DFT results

Crystal & Symmetry & System & experiment & Functional & Result \\
\hline
Pt2SiGe2 & Cm & - & - & DFT-PBEsol & density ρ 10.34 g/cc; average nearest-neighbor distance 2.401 Å; lattice parameter a 17.74 Å; unit cell dimension b 3.815 Å; cell length c 5.351 Å; ∠(a, c) of the conventional cell 91.02 ° \\
A15 Nb3Ge & - & +3% uniaxial deformation along [001] & unstrained Nb3Ge (β-W type, Pm-3n): density 8.47 g/cm³ (X-ray density) & DFT (r2SCAN) & density ρ 8.470 g/cc; average nearest-neighbor distance 2.612 Å; shortest bond length from Nb to its first coordination sphere 2.464 Å; distance from Nb to its farthest first-shell neighbor 3.240 Å; average transverse strain -0.971 % \\
rubidium zinc iodide (RbZnI3) & Cmc21 & - & - & hybrid DFT (HSE06) & density ρ 3.672 g/cc; average nearest-neighbor distance 2.837 Å; lattice parameter a 8.398 Å; unit cell dimension b 16.60 Å; cell length c 6.897 Å; mean nearest-neighbour (NN) distance of rubidium for a coordination number of 11 4.286 Å \\
calcium manganese copper oxide (Ca3MnCuO5) & Imm2 & - & - & DFT (r2SCAN) & density ρ 4.318 g/cc; average nearest-neighbor distance 2.045 Å; lattice parameter a 3.228 Å; unit cell dimension b 3.785 Å; cell length c 20.06 Å; mean nearest-neighbour (NN) distance of copper for a coordination number of 4 1.963 Å \\
intermetallic CoCuAl2 & Cmme & - & - & DFT (r2SCAN) & density ρ 6.034 g/cc; average nearest-neighbor distance 2.480 Å; lattice parameter a 4.970 Å; unit cell dimension b 7.830 Å; cell length c 4.992 Å; mean distance between the cobalt site and the 14 closest atoms 2.677 Å \\
intermetallic Ti2NiPd2 & Cm & - & - & DFT-PBEsol & density ρ 8.652 g/cc; average nearest-neighbor distance 2.598 Å; lattice parameter a 8.568 Å; unit cell dimension b 3.660 Å; cell length c 6.150 Å; ∠(a, c) of the conventional cell 133.0 ° \\
intermetallic BaCuZnAl & R3m & - & - & DFT (r2SCAN) & density ρ 5.069 g/cc; average nearest-neighbor distance 2.712 Å; lattice parameter a 4.351 Å; cell length c 17.57 Å; mean distance between the barium site and the 14 closest atoms 3.666 Å \\
full-Heusler Co2FeSi & - & -2.4% uniaxial deformation along [001] & - & DFT (r2SCAN) & density ρ 7.694 g/cc; average nearest-neighbor distance 2.419 Å; shortest bond length from Si to its first coordination sphere 2.419 Å; distance from Si to its farthest first-shell neighbor 2.419 Å; average transverse strain 0.813 % \\